Compound & Functional & Result \\
\hline
As dopant occupying Si site 2 in layer 3 of an amorphous Ti$_{0.50}$(Si,Ge)0.50 contact to Si$_{0.5}$Ge$_{0.5}$ (2 Ge and 2 Si nearest neighbors, sample 12) & HSE06+SOC & E$_{seg}$ (bulk → site) -0.786 eV; Φ$_{Bn}$ shift -0.924 eV \\
C for Si in plane 4 (site 1, with 4 Si as neighbours) at a contact of amorphous Ti0.50Si0.50 on Si, sample 11 & PET-MAD (a learned potential, unrelaxed) & E$_{seg}$ (bulk → site) -0.141 eV \\
Sn for Si in plane 1 (site 1, with 3 Ge and 1 Si as neighbours) at a contact of amorphous Ti0.50(Si,Ge)0.50 on Si0.5Ge0.5, sample 15 & PET-MAD (a learned potential, unrelaxed) & E$_{seg}$ (bulk → site) -0.419 eV \\
Al-doped a-Ti$_{0.33}$(Si,Ge)0.67/Si$_{0.5}$Ge$_{0.5}$ contact (sample 3, dopant on Ge site 3 in plane 1, next to 2 Ti, 1 Ge and 2 Si) & r2SCAN (our DFT code, unrelaxed) & E$_{seg}$ (bulk → site) -0.424 eV; Φ$_{Bn}$ shift 0.403 eV \\
Sb_Ge at the a-Ni$_{0.50}$Ge$_{0.50}$/Ge contact (plane 4, site 1, 4 Ge neighbours, sample 3) & r2SCAN (VASP, relaxed) & E$_{seg}$ (bulk → site) -0.325 eV; Φ$_{Bn}$ shift -0.784 eV; ΔV (doped − undoped) 8.94 Å3 \\
P_Si at the a-Ti$_{0.33}$Si$_{0.67}$/Si contact (plane 3, site 1, 4 Si neighbours, sample 4) & r2SCAN (VASP, relaxed) & E$_{seg}$ (bulk → site) -0.601 eV; Φ$_{Bn}$ shift -0.738 eV; ΔV (doped − undoped) -3.43 Å3 \\
Sb-for-Ge substitution at plane 4, site 4 (3 Ge + 1 Si coordination) in a-Ti$_{0.50}$(Si,Ge)0.50-on-Si$_{0.5}$Ge$_{0.5}$ contact sample 4 & PET-MAD (a learned potential, unrelaxed) & E$_{seg}$ (bulk → site) -0.0705 eV \\
P-doped a-Ti$_{0.50}$(Si,Ge)0.50/Si$_{0.5}$Ge$_{0.5}$ contact (wide sample 10, dopant on Si site 1 in plane 3, coordination: 1 Ge + 3 Si) & HSE06 (VASP, unrelaxed) & E$_{seg}$ (bulk → site) -0.841 eV; Φ$_{Bn}$ shift -0.393 eV \\
In_Si at the a-Ti$_{0.50}$Si$_{0.50}$/Si contact (plane 4, site 1, 4 Si neighbours, sample 11) & r2SCAN (VASP, relaxed) & E$_{seg}$ (bulk → site) -0.77 eV; Φ$_{Bn}$ shift 0.400 eV; ΔV (doped − undoped) 7.23 Å3 \\
Sn_Si at the a-Mo$_{0.33}$Si$_{0.67}$/Si contact (plane 4, site 1, 4 Si neighbours, sample 3) & HSE06+SOC & E$_{seg}$ (bulk → site) 0.324 eV; Φ$_{Bn}$ shift -0.0622 eV \\
substitutional Sn on Si site 15 (7 Ti and 1 Si neighbors) in the film of the amorphous Ti$_{0.62}$Si$_{0.38}$/Si contact (sample 1) & r2SCAN (VASP, relaxed, spin orbit: False) & E$_{seg}$ (bulk → site) 0.872 eV; Φ$_{Bn}$ shift 0.000827 eV; ΔV (doped − undoped) 8.57 Å3 \\
B_Si at the a-Ti$_{0.50}$Si$_{0.50}$/Si contact (plane 3, site 2, 4 Si neighbours, sample 10) & PET-MAD (a learned potential, unrelaxed) & E$_{seg}$ (bulk → site) 0.00293 eV \\
Se_Si at the a-Ti$_{0.50}$Si$_{0.50}$/Si contact (plane 2, site 1, 4 Si neighbours, sample 14) & HSE06+SOC & E$_{seg}$ (bulk → site) -1.83 eV; Φ$_{Bn}$ shift -0.0521 eV \\
In impurity occupying Si site 1 in atomic plane 1 of an amorphous Ti$_{0.62}$(Si,Ge)0.38 contact to Si$_{0.5}$Ge$_{0.5}$ (sample 3, neighbouring atoms: 3 Ti, 2 Ge and 1 Si) & r2SCAN (VASP, relaxed) & E$_{seg}$ (bulk → site) -1.09 eV; Φ$_{Bn}$ shift -0.0227 eV; ΔV (doped − undoped) 7.97 Å3 \\
Al for Si in plane 1 (site 2, with 3 Ti and 4 Si as neighbours) at a contact of amorphous Ti0.62Si0.38 on Si, sample 2 & r2SCAN (VASP, relaxed) & E$_{seg}$ (bulk → site) -1.69 eV; Φ$_{Bn}$ shift 0.108 eV; ΔV (doped − undoped) 2.98 Å3 \\
antimony replacing silicon at site 3 (surrounded by 2 Ti and 3 Si) in atomic plane 2 of sample 23 of an amorphous Ti$_{0.50}$Si$_{0.50}$ contact on silicon & r2SCAN (VASP, relaxed) & E$_{seg}$ (bulk → site) -0.666 eV; Φ$_{Bn}$ shift -0.237 eV; ΔV (doped − undoped) 9.30 Å3 \\
Se-doped a-Ti$_{0.33}$(Si,Ge)0.67/Si$_{0.5}$Ge$_{0.5}$ contact (sample 2, dopant on Ge site 3 in plane 1, next to 1 Ti, 2 Ge and 1 Si) & HSE06+SOC & E$_{seg}$ (bulk → site) -1.63 eV; Φ$_{Bn}$ shift -0.682 eV \\
substitutional As on Si site 1 (3 Ti and 3 Si neighbors) in the film of the amorphous Ti$_{0.50}$Si$_{0.50}$/Si contact (sample 14) & PET-MAD (a learned potential, unrelaxed) & E$_{seg}$ (bulk → site) 0.00563 eV \\
B in a void of the film (site 3, with 1 Ti, 2 Ge and 1 Si as neighbours) at a contact of amorphous Ti0.50(Si,Ge)0.50 on Si0.5Ge0.5, sample 4 & r2SCAN (VASP, relaxed) & E$_{seg}$ (bulk → site) -0.679 eV; Φ$_{Bn}$ shift 0.181 eV; ΔV (doped − undoped) 10.1 Å3 \\
In dopant occupying Si site 2 in layer 2 of an amorphous Ni$_{0.50}$(Si,Ge)0.50 contact to Si$_{0.5}$Ge$_{0.5}$ (2 Ge and 2 Si nearest neighbors, sample 1) & r2SCAN (VASP, relaxed) & E$_{seg}$ (bulk → site) -0.454 eV; Φ$_{Bn}$ shift 0.246 eV; ΔV (doped − undoped) 4.55 Å3 \\
Sb for Si in plane 3 (site 3, with 4 Si as neighbours) at a contact of amorphous Ni0.50Si0.50 on Si, sample 4 & PET-MAD (a learned potential, unrelaxed) & E$_{seg}$ (bulk → site) -0.199 eV \\
arsenic replacing silicon at site 1 (surrounded by 1 Co and 3 Si) in atomic plane 1 of sample 2 of an amorphous Co$_{0.50}$Si$_{0.50}$ contact on silicon & r2SCAN (VASP, relaxed, force limit: 0.01) & E$_{seg}$ (bulk → site) -0.858 eV; Φ$_{Bn}$ shift -0.187 eV; ΔV (doped − undoped) 5.39 Å3 \\
S in a void of the film (site 2, with 4 Ti and 2 Si as neighbours) at a contact of amorphous Ti0.62(Si,Ge)0.38 on Si0.5Ge0.5, sample 4 & PET-MAD (a learned potential, unrelaxed) & E$_{seg}$ (bulk → site) -1.94 eV \\
Ga impurity occupying Si site 1 in atomic plane 1 of an amorphous Ti$_{0.50}$(Si,Ge)0.50 contact to Si$_{0.5}$Ge$_{0.5}$ (sample 9, neighbouring atoms: 1 Ti, 2 Ge and 2 Si) & PET-MAD (a learned potential, unrelaxed) & E$_{seg}$ (bulk → site) -0.342 eV \\
C_Ge at the a-Ti$_{0.50}$Ge$_{0.50}$/Ge contact (plane 2, site 2, 4 Ge neighbours, sample 1) & PET-MAD (a learned potential, unrelaxed) & E$_{seg}$ (bulk → site) 0.154 eV \\
substitutional B on Ge site 8 (5 Ti and 2 Ge neighbors) in the film of the amorphous Ti$_{0.50}$Ge$_{0.50}$/Ge contact (sample 1) & PET-MAD (a learned potential, unrelaxed) & E$_{seg}$ (bulk → site) -0.268 eV \\
S_Si at the a-Ti$_{0.50}$Si$_{0.50}$/Si contact (plane 2, site 1, 4 Si neighbours, sample 14) & r2SCAN (our DFT code, on VASP's structure) & E$_{seg}$ (bulk → site) -1.79 eV; Φ$_{Bn}$ shift 0.00898 eV \\
Sb for Si in plane 2 (site 4, with 4 Si as neighbours) at a contact of amorphous Pt0.50Si0.50 on Si, sample 2 & HSE06+SOC & E$_{seg}$ (bulk → site) -1.06 eV; Φ$_{Bn}$ shift -0.376 eV \\
P impurity occupying Si site 4 in atomic plane 2 of an amorphous Ni$_{0.50}$(Si,Ge)0.50 contact to Si$_{0.5}$Ge$_{0.5}$ (sample 4, neighbouring atoms: 1 Ni, 2 Ge and 2 Si) & r2SCAN (our DFT code, on VASP's structure) & E$_{seg}$ (bulk → site) -1.07 eV; Φ$_{Bn}$ shift -0.151 eV \\
selenium replacing silicon at site 1 (surrounded by 1 Co and 4 Si) in atomic plane 2 of sample 1 of an amorphous Co$_{0.50}$Si$_{0.50}$ contact on silicon & r2SCAN (VASP, relaxed) & E$_{seg}$ (bulk → site) -1.52 eV; Φ$_{Bn}$ shift -0.157 eV; ΔV (doped − undoped) -0.175 Å3 \\